First-principles data

[PBE] hexagonal Y2VAs2O2 [P-6m2], at a pressure of 2.5 GPa: volume per atom = 17.4 Å3/atom
[MACE-MPA-0 (machine-learned potential)] monoclinic Co7Cu [C2/m], +1% [001] uniaxial strain: volume per atom = 11.1 Å3/atom
[PBEsol] trigonal ordered HfSe1.5Te0.5 [P-3m1] (remark: doubtful: it includes the strain energy of another functional's geometry): E_form = -1.20 eV per atom
[PBE] GeSSe, sheet, in the SnSSe lattice: reciprocal of the direction-averaged inverse hole effective mass = 0.447 m_0
[HSE06@PBE] tetragonal Rb2PbCdCl6 [P4/mmm], at a pressure of 3 GPa: calculated lowest direct bandgap = 2.573 eV
[AM05] Sr2HfRuO6 [I4/m]: volume per atom = 12.8 Å3/atom
[MACE-MPA-0 (machine-learned potential)] hexagonal FeSi [P63/mmc], starting prototype: NiAs: E − E(P213) = 137.2 meV per atom
[r²SCAN+SOC] Ta2MoCd [Fm-3m]: volume per atom = 17.7 Å3/atom
[PBE] Cu2IrAg [C2/m] (remark: doubtful: it includes the strain energy of another functional's geometry): E_form = 0.25 eV per atom
[MACE-MPA-0 (machine-learned potential)] Li4AlGa3O8 [P-3m1]: E_form = -2.08 eV per atom
[optB86b-vdW] rhombohedral RuCo [R-3m]: DOS near EF (about ±0.4 eV) = 1.441 states/eV per atom, maximum spin magnetic moment on a single atom = 1.262 Bohr magnetons
[LAK] rhombohedral ordered InP0.8As0.2 [R3m]: E_form = -0.46 eV per atom
[SCAN] In3PSb2 [Fmmm] (remark: doubtful: the cell's symmetry or starting geometry may have kept it from a lower structure): DOS near EF (about ±0.4 eV) = 0.526 states/eV per atom
[r²SCAN] GdGa3B3 [R3m]: calculated energy gap = 0.00 eV
[PET-OMat-S (machine-learned potential)] hexagonal Ta2HfN3 [P-6m2]: stiffness matrix element C44 = 158.2 GPa, ν_VRH = 0.292, vL (polycrystal) = 5.776 km/s, S-wave velocity of the polycrystalline material = 3.133 km/s, Debye temperature from elastic wave velocities = 463.8 K
[PBEsol] orthorhombic MgCoO2 [Pmn21], (010)-plane biaxial strain: +2%: total magnetic moment per atom = 0.75 Bohr magnetons per atom
[r²SCAN] rhombohedral Fe3SeO6 [R3]: E_form = -1.19 eV per atom
[LDA] trigonal TiCl2 [P-3m1], at a pressure of 0.5 GPa (remark: doubtful): total magnetic moment per atom = 0.00 Bohr magnetons per atom
[non-SCC DFTB (tight binding)] trigonal C2Si [P3m1], (0001)-plane biaxial strain: -2.4% (remark: without LO-TO splitting): top zone-centre optical mode = 1165 cm^-1
[HSE06@PBE] monoclinic TaNbO5 [Pm], -1% [001] uniaxial strain: calculated lowest direct bandgap = 4.364 eV
[PET-OMAD-S (machine-learned potential)] tetragonal BaScAg2Sb4 [P4mm]: VRH shear modulus G = 22.30 GPa, Young's modulus (Voigt–Reuss–Hill average) = 58.93 GPa, stiffness matrix element C11 = 80.78 GPa, stiffness matrix element C12 = 50.62 GPa, stiffness matrix element C13 = 43.28 GPa, stiffness matrix element C33 = 64.30 GPa
[PET-OMat-S (machine-learned potential)] rhombohedral ordered Ga0.2Al0.8As [R3m], (11-20)-plane biaxial strain: +1%: volume per atom = 23.9 Å3/atom
[WC] cubic V4AlTe8 [F-43m]: maximum spin magnetic moment on a single atom = 1.620 Bohr magnetons
[SevenNet-l3i5 (machine-learned potential)] cubic AgW [Pm-3m] (remark: without LO-TO splitting): top zone-centre optical mode = 154 cm^-1